| compound | case | method | remark | result |
|---|---|---|---|---|
| reaction Si3H8* → SiH3SiH2* + SiH3* on Si-terminated IrSi(011) (axes b < a < c) precovered with 2.5 CH2CHCH2 per nm² | 1.57 nm² surface supercell | harmonic transition-state theory on r2SCAN+rVV10//rev-vdW-DF2 | the same calculation in rev-vdW-DF2 missed its lab check on clean surfaces' barriers; it may split as it lands; the layer rearranges into a higher form than its reference, and a lower one may exist; the path may rise further; only an estimate, as no saddle converged; further bonds break past the saddle | log10 of the rate constant of the forward reaction in s⁻¹ at 200 °C 4.6; log10 of the rate constant of the forward reaction in s⁻¹ at 300 °C 5.8; log10 of the rate constant of the forward reaction in s⁻¹ at 400 °C 6.7 |
| the reaction Rh(C2H4)2(Cp)* → Rh(cyclo[CCHCHCHCH])(C2H4)2* + H* on Rh(100) | - | harmonic transition-state theory on optB88-vdW//rev-vdW-DF2 | the same calculation in rev-vdW-DF2 missed its lab check on barriers; an adsorbate's ring lies on the surface, and has nearly left its metal; the barrier may be far too high, as the path may not begin at the reactant's lowest pose | log10 of the rate constant of the forward reaction in s⁻¹ at 200 °C 8.4; log10 of the rate constant of the forward reaction in s⁻¹ at 300 °C 9.1; log10 of the rate constant of the forward reaction in s⁻¹ at 400 °C 9.6; log10 of the reverse rate constant in s⁻¹ at 300 °C, per site at unit coverages 2.3 |
| H atom transfer from adsorbed CH3CH2CH3 to the Al-terminated Ni2Al3(10-11) surface, leaving CH3CHCH3* | - | harmonic transition-state theory on r2SCAN+rVV10//rev-vdW-DF2 | the same calculation in rev-vdW-DF2 missed its lab check on barriers | log10 of the rate constant of the forward reaction in s⁻¹ at 200 °C 1.8; log10 of the rate constant of the forward reaction in s⁻¹ at 300 °C 3.5; log10 of the rate constant of the forward reaction in s⁻¹ at 400 °C 4.8; log10 of the reverse rate constant in s⁻¹ at 300 °C, per site at unit coverages -0.4; log10 of the reactive sticking probability at 300 °C -8.8 |
| the reaction Ir(MeCp)(cod)* + O* → Ir(cod)* + cyclo[C(CH3)(O)CHCHCHCH]* on Ir(111) precovered with 5.0 O per nm² | 1.61 nm² cell, cod: 1,5-cyclooctadiene | harmonic transition-state theory on r2SCAN+rVV10//rev-vdW-DF2 | the same calculation in rev-vdW-DF2 missed its lab check on clean surfaces' barriers; the barrier may be too high, as the path starts above the reactants' lowest state; the path may rise further; only an estimate, as no saddle converged; may be too fast, as any rise to the separated fragments isn't counted | log10 of the forward rate constant in s⁻¹ at 200 °C, per site at unit coverages -11.7; log10 of the forward rate constant in s⁻¹ at 300 °C, per site at unit coverages -7.4; log10 of the forward rate constant in s⁻¹ at 400 °C, per site at unit coverages -4.3 |
| reaction Me-amd* → CH3NC(CH3)NCH2* + H* on Ni/Si-terminated NiSi(010) (axes b < a < c) | Me-amd: N,N'-dimethylacetamidinate | harmonic transition-state theory on r2SCAN+rVV10//rev-vdW-DF2 | the same calculation in rev-vdW-DF2 missed its lab check on barriers; the barrier may be too low, as DFT didn't follow the whole path | log10 of the rate constant of the forward reaction in s⁻¹ at 200 °C 1.8; log10 of the rate constant of the forward reaction in s⁻¹ at 300 °C 3.6; log10 of the rate constant of the forward reaction in s⁻¹ at 400 °C 5.0; log10 of the reverse rate constant in s⁻¹ at 300 °C, per site at unit coverages -1.3 |
| the reaction NH3* + O* → NH2* + OH* on Al-terminated D023-ZrAl3(110) | - | harmonic transition-state theory on optB88-vdW//rev-vdW-DF2 | the same calculation in rev-vdW-DF2 missed its lab check on barriers; the barrier may be too low, as DFT didn't follow the whole path | log10 of the forward rate constant in s⁻¹ at 200 °C, per site at unit coverages 4.5; log10 of the forward rate constant in s⁻¹ at 300 °C, per site at unit coverages 5.7; log10 of the forward rate constant in s⁻¹ at 400 °C, per site at unit coverages 6.6; log10 of the reverse rate constant in s⁻¹ at 300 °C, per site at unit coverages 3.8 |
| dissociation of adsorbed HCHO into adsorbed CH2 and O on Mo(110) at an EtCp precoverage of 2.3 nm⁻² | 1.75 nm² surface supercell | harmonic transition-state theory on optB88-vdW//rev-vdW-DF2 | the same calculation in rev-vdW-DF2 missed its lab check on clean surfaces' barriers | log10 of the rate constant of the forward reaction in s⁻¹ at 200 °C 8.6; log10 of the rate constant of the forward reaction in s⁻¹ at 300 °C 9.4; log10 of the rate constant of the forward reaction in s⁻¹ at 400 °C 10.0; log10 of the reverse rate constant in s⁻¹ at 300 °C, per site at unit coverages -4.7 |
| the reaction AlH3(N(CH3)3)* → AlH3* + N(CH3)3* on Al-terminated RuAl(100) precovered with 2.5 Me-amd per nm² | 1.61 nm² cell, Me-amd: N,N'-dimethylacetamidinate | harmonic transition-state theory on optB88-vdW//rev-vdW-DF2 | the same calculation in rev-vdW-DF2 missed its lab check on clean surfaces' barriers; only an estimate, as no saddle converged; may be too fast, as any rise to the separated fragments isn't counted | log10 of the rate constant of the forward reaction in s⁻¹ at 200 °C 9.9; log10 of the rate constant of the forward reaction in s⁻¹ at 300 °C 10.6; log10 of the rate constant of the forward reaction in s⁻¹ at 400 °C 11.1 |
| formation of Ta(CH3CH(CH2)CH3)Br4* and Al(CH3CH(CH2)CH3)2Br* from TaBr4* and Al(CH3CH(CH2)CH3)3Br* on the Al-terminated (110) facet of Al3Ta | - | harmonic transition-state theory on optB88-vdW//rev-vdW-DF2 | the same calculation in rev-vdW-DF2 missed its lab check on barriers; a much lower path may exist | log10 of the forward rate constant in s⁻¹ at 200 °C, per site at unit coverages -6.9; log10 of the forward rate constant in s⁻¹ at 300 °C, per site at unit coverages -3.6; log10 of the forward rate constant in s⁻¹ at 400 °C, per site at unit coverages -1.3; log10 of the reverse rate constant in s⁻¹ at 300 °C, per site at unit coverages 4.7 |
| the reaction AlHI2* → AlHI* + I* on Al-terminated NiAl(100) | - | harmonic transition-state theory on RPBE//rev-vdW-DF2 | the saddle has no imaginary mode on a rigid slab; an earlier saddle may be higher | log10 of the rate constant of the forward reaction in s⁻¹ at 200 °C 12.5; log10 of the rate constant of the forward reaction in s⁻¹ at 300 °C 12.5; log10 of the rate constant of the forward reaction in s⁻¹ at 400 °C 12.5; log10 of the reverse rate constant in s⁻¹ at 300 °C, per site at unit coverages 7.4; log10 of the reactive sticking probability at 300 °C 0.0 |
| reaction Mo((CH3)3CN)2(N(CH3)2)2* → Mo((CH3)3CN)2(CH3NCH2)(N(CH3)2)* + H* on Si-terminated tetragonal MoSi2(112) precovered with 4.8 CH3 per nm² | 1.65 nm² surface supercell | harmonic transition-state theory on optB88-vdW//rev-vdW-DF2 | the same calculation in rev-vdW-DF2 missed its lab check on clean surfaces' barriers; the barrier may be too high, as the path starts above the reactants' lowest state; the surface itself rearranges; the layer rearranges into a higher form than its reference, and a lower one may exist; may be too fast, as any rise to the separated fragments isn't counted | log10 of the rate constant of the forward reaction in s⁻¹ at 200 °C -6.4; log10 of the rate constant of the forward reaction in s⁻¹ at 300 °C -3.3; log10 of the rate constant of the forward reaction in s⁻¹ at 400 °C -1.0; log₁₀ of the reaction probability per gas-surface collision at 300 °C, without blocking by the layer -14.9 |
| surface reaction Ti(CH2)(CH3)* → Ti(CH3)* + CH2* on C54 TiSi2(131) (Si/Ti termination, a < b < c setting) | - | harmonic transition-state theory on rev-vdW-DF2 | this method missed its lab check on barriers; the saddle has no imaginary mode on a rigid slab | log10 of the rate constant of the forward reaction in s⁻¹ at 200 °C 5.8; log10 of the rate constant of the forward reaction in s⁻¹ at 300 °C 6.8; log10 of the rate constant of the forward reaction in s⁻¹ at 400 °C 7.6; log10 of the reverse rate constant in s⁻¹ at 300 °C, per site at unit coverages 10.6 |
| reaction Sc(N(CH3)2)3* → Sc(CH3NCH2)(N(CH3)2)2* + H* on Al/Sc-terminated Al3Sc(111) precovered with 6.9 CH3 per nm² | 2.03 nm² surface supercell | harmonic transition-state theory on optB88-vdW//rev-vdW-DF2 | the same calculation in rev-vdW-DF2 missed its lab check on clean surfaces' barriers; may be too fast, as any rise to the separated fragments isn't counted | log10 of the rate constant of the forward reaction in s⁻¹ at 200 °C 0.4; log10 of the rate constant of the forward reaction in s⁻¹ at 300 °C 2.6; log10 of the rate constant of the forward reaction in s⁻¹ at 400 °C 4.2; log₁₀ of the reaction probability per gas-surface collision at 300 °C, without blocking by the layer -2.5 |
| the reaction CHCNH* → CHCN* + H* on Co/Si-terminated CoSi2(110) | - | harmonic transition-state theory on RPBE//rev-vdW-DF2 | - | log10 of the rate constant of the forward reaction in s⁻¹ at 200 °C 3.3; log10 of the rate constant of the forward reaction in s⁻¹ at 300 °C 5.0; log10 of the rate constant of the forward reaction in s⁻¹ at 400 °C 6.2; log10 of the reverse rate constant in s⁻¹ at 300 °C, per site at unit coverages 5.1 |
| the reaction Si3H8* → SiH3SiH2SiH2* + H* on Si-terminated MnP-type RhSi(011) (axes b < a < c) | - | harmonic transition-state theory on rev-vdW-DF2 | this method missed its lab check on barriers; it probably has a faster way to split | log10 of the rate constant of the forward reaction in s⁻¹ at 200 °C 12.9; log10 of the rate constant of the forward reaction in s⁻¹ at 300 °C 12.9; log10 of the rate constant of the forward reaction in s⁻¹ at 400 °C 12.9; log10 of the reverse rate constant in s⁻¹ at 300 °C, per site at unit coverages 3.1 |
| surface dissociation step SiH2I2* + * → SiH2I* + I* on Si/Ti-terminated Ti5Si3(0001) | - | harmonic transition-state theory on optB88-vdW//rev-vdW-DF2 | the same calculation in rev-vdW-DF2 missed its lab check on barriers; the program warned about an electronic state; an adsorbate has partly split; it probably has a faster way to split | log10 of the rate constant of the forward reaction in s⁻¹ at 200 °C 9.1; log10 of the rate constant of the forward reaction in s⁻¹ at 300 °C 9.7; log10 of the rate constant of the forward reaction in s⁻¹ at 400 °C 10.1 |
| reaction Al(N(CH3)2)2(acac)* → Al(N(CH3)2)2* + acac* on Al/Cu-terminated θ-CuAl2(101) | acac: acetylacetonate | harmonic transition-state theory on r2SCAN+rVV10//rev-vdW-DF2 | the same calculation in rev-vdW-DF2 missed its lab check on barriers; the surface itself rearranges | log10 of the rate constant of the forward reaction in s⁻¹ at 200 °C 3.8; log10 of the rate constant of the forward reaction in s⁻¹ at 300 °C 5.5; log10 of the rate constant of the forward reaction in s⁻¹ at 400 °C 6.7; log10 of the reverse rate constant in s⁻¹ at 300 °C, per site at unit coverages 9.8; log10 of the reactive sticking probability at 300 °C 0.0 |
| reaction H2* + Cl* → HCl* + H* on Si-terminated Mo3Si(110) precovered with 8.9 Cl per nm² | 1.35 nm² surface supercell | harmonic transition-state theory on optB88-vdW//rev-vdW-DF2 | the same calculation in rev-vdW-DF2 missed its lab check on clean surfaces' barriers; the layer rearranges into a higher form than its reference, and a lower one may exist; the barrier may be too low, as DFT didn't follow the whole path | log10 of the forward rate constant in s⁻¹ at 200 °C, per site at unit coverages -0.5; log10 of the forward rate constant in s⁻¹ at 300 °C, per site at unit coverages 1.2; log10 of the forward rate constant in s⁻¹ at 400 °C, per site at unit coverages 2.4; log10 of the reverse rate constant in s⁻¹ at 300 °C, per site at unit coverages -1.3 |
| the reaction Ru(cymene)(chd)* → Ru(cyclo[C(CH(CH2)(CH3))CHCHC(CH3)CHCH])(chd)* + H* on Ru(10-15) precovered with 5.9 O per nm² | 1.69 nm² cell, chd: 1,3-cyclohexadiene, cymene: p-cymene | harmonic transition-state theory on r2SCAN+rVV10//rev-vdW-DF2 | the same calculation in rev-vdW-DF2 missed its lab check on clean surfaces' barriers; the layer rearranges into a higher form than its reference, and a lower one may exist; an adsorbate's ring lies on the surface, and has nearly left its metal; an adsorbed state may be short-lived; it may split as it lands; the search may have missed a lower arrangement of the layer; may be too fast, as any rise to the separated fragments isn't counted | log10 of the rate constant of the forward reaction in s⁻¹ at 200 °C 7.5; log10 of the rate constant of the forward reaction in s⁻¹ at 300 °C 8.3; log10 of the rate constant of the forward reaction in s⁻¹ at 400 °C 8.9 |
| reaction Me-amd* → CH3CNCH3* + CH3N* on Al/Cu-terminated η2-CuAl(001) (axes b < c < a) | Me-amd: N,N'-dimethylacetamidinate | harmonic transition-state theory on RPBE//rev-vdW-DF2 | a much lower path may exist | log10 of the rate constant of the forward reaction in s⁻¹ at 200 °C -2.9; log10 of the rate constant of the forward reaction in s⁻¹ at 300 °C -0.2; log10 of the rate constant of the forward reaction in s⁻¹ at 400 °C 1.8; log10 of the reverse rate constant in s⁻¹ at 300 °C, per site at unit coverages 2.0 |
| the reaction Hf(N(CH3)2)2CpN* → Hf(N(CH3)2)CpN* + N(CH3)2* on Hf/N-terminated HfN(100) | - | harmonic transition-state theory on rev-vdW-DF2 | this method missed its lab check on barriers | log10 of the rate constant of the forward reaction in s⁻¹ at 200 °C 9.7; log10 of the rate constant of the forward reaction in s⁻¹ at 300 °C 10.3; log10 of the rate constant of the forward reaction in s⁻¹ at 400 °C 10.7; log10 of the reverse rate constant in s⁻¹ at 300 °C, per site at unit coverages 5.4 |
| fragmentation Hf(CH3O)(CH3)(a) → Hf(CH3O)(a) + CH3(a) on (210)-oriented HfSi with silicon termination (axis convention b < c < a) | - | harmonic transition-state theory on optB88-vdW//rev-vdW-DF2 | the same calculation in rev-vdW-DF2 missed its lab check on barriers | log10 of the rate constant of the forward reaction in s⁻¹ at 200 °C -2.9; log10 of the rate constant of the forward reaction in s⁻¹ at 300 °C -0.2; log10 of the rate constant of the forward reaction in s⁻¹ at 400 °C 1.7; log10 of the reverse rate constant in s⁻¹ at 300 °C, per site at unit coverages 10.5 |
| the reaction RuCl4* → RuCl3* + Cl* on Ru/Si-terminated CsCl-type RuSi(110) precovered with 7.2 CH3 per nm² | 0.97 nm² cell | harmonic transition-state theory on r2SCAN+rVV10//rev-vdW-DF2 | the same calculation in rev-vdW-DF2 missed its lab check on clean surfaces' barriers; the surface itself rearranges; the layer rearranges into a higher form than its reference, and a lower one may exist; the saddle has no imaginary mode on a rigid slab; may be too fast, as any rise to the separated fragments isn't counted; may be bound too weakly, as this method favours another spin | log10 of the rate constant of the forward reaction in s⁻¹ at 200 °C 3.0; log10 of the rate constant of the forward reaction in s⁻¹ at 300 °C 4.6; log10 of the rate constant of the forward reaction in s⁻¹ at 400 °C 5.8 |
| reaction NiCp(NO)* → Ni(NO)* + (Cp)* on Si-terminated NiSi2(111) precovered with 5.2 CH3 per nm² | 1.15 nm² surface supercell | harmonic transition-state theory on RPBE//rev-vdW-DF2 | may be too fast, as any rise to the separated fragments isn't counted; the reactant is unbound in this method, so this means little | log10 of the rate constant of the forward reaction in s⁻¹ at 200 °C 0.3; log10 of the rate constant of the forward reaction in s⁻¹ at 300 °C 2.6; log10 of the rate constant of the forward reaction in s⁻¹ at 400 °C 4.2 |